First-principles data

(100)-oriented Si$_{0.5}$Ge$_{0.5}$ with a 2×1 surface whose dimer atoms each carry one H, etch step (*GeH)(*Si)2SiH + HF(g) → (*Si)2SiHF + *GeH2 (HF breaking the Si-Ge dimer bond), at the Si that starts bonded to H at 1.49, Si at 2.35, Si at 2.36 and Ge at 2.46 Å, whose 2.46 Å bond breaks, 1.22 nm² cell by transition-state theory on RPBE//r2SCAN+rVV10 (remark: r2SCAN+rVV10 missed its lab check on barriers; one random arrangement of the alloy) → log₁₀ of the barrier-crossing rate (s⁻¹ per free site) from the gas phase at 25 °C and 1 Torr -20.1, log₁₀ of the barrier-crossing rate (s⁻¹ per free site) from the gas phase at 250 °C and 1 Torr -9.9, log₁₀ of the barrier-crossing rate (s⁻¹ per free site) from the gas phase at 600 °C and 1 Torr -4.4
amorphous SiO2 with 4.1 OH per nm², etch step (*O)2Si(OH)2 + H3PO4(g) → (*O)Si(OH)2(OPO(OH)2) + *OH (H3PO4 breaking the Si-O back bond; once the site has reacted with 1 H2O), at the Si that starts bonded to O at 1.61, O at 1.63, O at 1.63 and O at 1.63 Å, whose 1.63 Å bond breaks, 1.45 nm² cell by transition-state theory on HSE06-D3(BJ)//r2SCAN+rVV10 with a ωB97M-V cluster correction (remark: r2SCAN+rVV10 missed its lab check on barriers; a higher saddle may lie on the way; one patch of a glass that a learned potential made; one site of one small amorphous model; the surface is metastable, as it has a lower form) → log₁₀ of the barrier-crossing rate (s⁻¹ per free site) from the gas phase at 250 °C and 1 Torr 1.1, log₁₀ of the barrier-crossing rate (s⁻¹ per free site) from the gas phase at 600 °C and 1 Torr 0.3, common logarithm of the rate coefficient in s⁻¹ for crossing the barrier from the adsorbed state at 25 °C -7.0, common logarithm of the rate coefficient in s⁻¹ for crossing the barrier from the adsorbed state at 250 °C 1.3, common logarithm of the rate coefficient in s⁻¹ for crossing the barrier from the adsorbed state at 600 °C 5.7
Cl/Si(001)-(2×1), Cl-covered everywhere but the reaction site, reaction GeH3CH3(g) → GeH2CH3* + H* (dissociative adsorption) at the two atoms of one dimer (bare Si and bare Si), 2.36 nm² cell by transition-state theory on RPBE//r2SCAN+rVV10 (remark: r2SCAN+rVV10 missed its lab check on barriers) → log10 r (r in s⁻¹ per free site), from the gas phase at 1 Torr and 400 °C 0.5, log10 r (r in s⁻¹ per free site), from the gas phase at 1 Torr and 600 °C 0.8, log10 r (r in s⁻¹ per free site), from the gas phase at 1 Torr and 800 °C 1.1, log10 r (r in s⁻¹ per free site), from the gas phase at 1 Torr and 1000 °C 1.3
(111) surface of germanium with one Cl atop every top-layer Ge atom, etch step (*Ge)3GeCl + HCl(g) → (*Ge)2GeCl2 + *GeH (HCl breaking the Ge-Ge back bond), 1.25 nm² cell by transition-state theory on ωB97M-V//r2SCAN+rVV10 (remark: r2SCAN+rVV10 missed its lab check on barriers) → log10 r (r in s⁻¹ per free site) from the gas phase at 1 Torr, 25 °C -42.3, log10 r (r in s⁻¹ per free site) from the gas phase at 1 Torr, 250 °C -23.1, log10 r (r in s⁻¹ per free site) from the gas phase at 1 Torr, 600 °C -12.7, log10 of the unimolecular rate constant in s⁻¹ at 25 °C, adsorbed state to transition state -35.9
(0001)-oriented 4H-SiC in which every outermost silicon atom carries one hydrogen atom, etch step (*C)3SiH + CH3(g) → (*C)3Si• + CH4(g) (CH3• taking H), 0.98 nm² cell by transition-state theory on HSE06-D3(BJ)//r2SCAN+rVV10 with a ωB97M-V cluster correction (remark: r2SCAN+rVV10 missed its lab check on barriers; on the hexagonally stacked one of this polytype's two terraces; semilocal DFT tends to lower or remove radicals' barriers) → log₁₀ of the barrier-crossing rate (s⁻¹ per free site) from the gas phase at 25 °C and 1 Torr 1.1, log₁₀ of the barrier-crossing rate (s⁻¹ per free site) from the gas phase at 250 °C and 1 Torr 2.5, log₁₀ of the barrier-crossing rate (s⁻¹ per free site) from the gas phase at 600 °C and 1 Torr 3.5, common logarithm of the rate coefficient in s⁻¹ for crossing the barrier from the adsorbed state at 25 °C 7.7